First-principles data

## Cs2PbCdO4(301) slab [I-4]
DFT (r2SCAN) results
remark: may be polar
specific surface energy: 0.54 J m-2

## Zr4O(131) slab [Cmce]
DFT (r2SCAN) results
specific surface energy: 1.94 J m-2

## LiHgBi [Pnma], (301) surface
r²SCAN+D4 results
specific surface energy: 0.40 J m-2

## Fe5SiB2(110) slab [I4/mcm]
DFT (PBEsol) results
specific surface energy: 2.87 J m-2

## SrTh2H6(01-12) slab [P-3m1]
DFT (r2SCAN) results
specific surface energy: 0.97 J m-2

## Mn3CoSi4 [R3], (0001) surface
DFT (r2SCAN) results
specific surface energy: 1.98 J m-2

## SrTcO3 [Pnma], (011) surface
DFT (r2SCAN) results
specific surface energy: 1.73 J m-2

## Mn3Al10 [P63/mmc], (10-13) surface
DFT (r2SCAN) results
specific surface energy: 1.47 J m-2

## Ba5AuSb3 [P63/mcm], (10-11) surface
DFT (r2SCAN) results
specific surface energy: 0.54 J m-2

## CaNi2 [P6/mmm], (11-23) surface, no spin
DFT (r2SCAN) results
specific surface energy: 1.18 J m-2

## ordered Sn0.75Ge0.25(111) slab [Pmma]
DFT (r2SCAN) results
specific surface energy: 0.69 J m-2

## CoBrF(121) slab [Pmn21]
r²SCAN+rVV10 results
remark: perhaps lowered by a distortion
specific surface energy: 0.18 J m-2

## Hf2Ni9Ge(102) slab [P4/mmm], non-spin-polarized
DFT (r2SCAN) results
specific surface energy: 2.59 J m-2

## Fe6GaAl5(132) slab [Cmmm]
DFT (r2SCAN) results
specific surface energy: 1.58 J m-2

## Mg2NBr(0001) slab [R-3m]
DFT (r2SCAN) results
remark: may be polar
specific surface energy: 1.43 J m-2

## Sc3PtZn2 [P-3m1], (11-20) surface
DFT (r2SCAN) results
specific surface energy: 1.37 J m-2

## Mn3IrAl(101) slab [P212121]
DFT (r2SCAN) results
specific surface energy: 1.90 J m-2

## Heusler Pd2MnIn(211) slab
DFT (r2SCAN) results
specific surface energy: 1.37 J m-2

## Co4Ni(0001) slab [P63/mmc]
DFT (r2SCAN) results
specific surface energy: 2.26 J m-2

## Co3Ni24Ge5(110) slab [Pm-3m]
DFT (r2SCAN) results
specific surface energy: 2.20 J m-2

## gallium(III) oxide (Ga2O3) [C2/m], (51-3)-oriented surface
DFT (r2SCAN) results
remark: perhaps lowered by a distortion
specific surface energy: 0.59 J m-2

## V4CP2(20-21) slab [P-62m]
DFT (r2SCAN) results
specific surface energy: 2.13 J m-2

## MnCr2VTe6 [I41/amd], (103) surface
DFT (r2SCAN) results
specific surface energy: 0.37 J m-2

## TiNiGe(01-13) slab [P3m1], non-spin-polarized
DFT (r2SCAN) results
specific surface energy: 2.22 J m-2

## BaGeAs2 [I-42d], (110) surface
DFT (r2SCAN) results
specific surface energy: 0.43 J m-2

## Ba2ZrPoO6(311) slab [Fm-3m]
DFT (r2SCAN) results
specific surface energy: 0.96 J m-2

## InMo3S3(11-20) slab [P63/m]
r²SCAN+rVV10 results
specific surface energy: 0.34 J m-2

## Cd5InSb2As3(010) slab [Cc]
r²SCAN+rVV10 results
remark: perhaps lowered by a distortion
specific surface energy: 0.64 J m-2

## W2Tc2H3(021) slab [Pbam]
DFT (r2SCAN) results
specific surface energy: 2.32 J m-2

## Be15Al4O21(11-21) slab [P31m]
DFT (r2SCAN) results
remark: may be polar
specific surface energy: 1.78 J m-2

## La2Ni2In [Pbam], (100) surface, no spin
DFT (r2SCAN) results
specific surface energy: 1.08 J m-2

## YFe3Si2 [P6/mmm], (20-21) surface
DFT (r2SCAN) results
specific surface energy: 1.94 J m-2